Computed values

- BiCa4Te2I (I4/mmm, #139): r²SCAN+rVV10 calculated least direct gap with spin-orbit coupling 0.93 eV
- Sn2NiLa8 (C2/m, #12): r²SCAN field gradient Vzz (Ni) 10.5 ×10²¹ V/m², field gradient's asymmetry (Ni) 0.32, quadrupole coupling size (Ni) 41.0 MHz, highest NQR line (Ni) 20.8 MHz, field gradient Vzz (Sn) -5.29 ×10²¹ V/m², field gradient's asymmetry (Sn) 0.62
- PtZnO3 (R-3, #148): r²SCAN shifted to the HSE06 gap refractive index at 589 nm (across c) 2.62, refractive index at 589 nm (along c) 2.51
- AlAgMg (Pnma, #62): r²SCAN width of hyperbolic range 0.00 eV, mean interband ε2 from 800 to 2500 nm 43
- Y4SbAsTe2 (P2/m, #10): r²SCAN+rVV10 interband ε2 (3 eV) 7.4, interband ε2 (5 eV) 9.8
- UIn2Br2Cl4 (C2/m, #12): r²SCAN+U calculated band gap 1.80 eV
- Cs2B4O5(OH)4·H2O (P-1, #2): r²SCAN shifted to the HSE06 gap onset of direct absorption at 1 per μm 7.42 eV, calculated onset above band gap 0.51 eV, onset of direct absorption at 10 per μm 8.75 eV, direct absorption at 589 nm 0.00 per μm, efficiency of an ideal solar cell 0.5 μm thick by direct absorption 0.0 %
- CuSb3P6O24 (R3, #146): r²SCAN electrons per atom (filled shells, P 3p) 1.1, band centre from the valence band top (filled shells, P 3p) -5.36 eV, electrons per atom (filled shells, O 2p) 5.0, band centre from the valence band top (filled shells, O 2p) -3.03 eV
- Fe2NiPd9 (P4/mmm): r²SCAN mean Bader charge (Fe) 0.85 e, mean Bader charge (Ni) 0.38 e, mean Bader charge (Pd) -0.23 e
- ZnAuPtMg (F-43m, #216): r²SCAN mean Bader basin volume (Mg) 5.1 Å³, mean Bader basin volume (Pt) 23.4 Å³, mean Bader basin volume (Au) 22.2 Å³, mean Bader basin volume (Zn) 11.5 Å³
- Hg7P6Br4 (P21/c): r²SCAN shifted to the HSE06 gap calculated onset above band gap 0.44 eV, onset of direct absorption at 10 per μm 2.96 eV, direct absorption at 589 nm 0.00 per μm, efficiency of an ideal solar cell 0.5 μm thick by direct absorption 7.0 %
- Zn2MgCa2 (Immm, #71): r²SCAN field gradient Vzz (Ca) 0.62 ×10²¹ V/m², field gradient's asymmetry (Ca) 0.48, quadrupole coupling size (Ca) 0.611 MHz, highest NQR line (Ca) 0.128 MHz, field gradient Vzz (Mg) 1.72 ×10²¹ V/m², field gradient's asymmetry (Mg) 0.02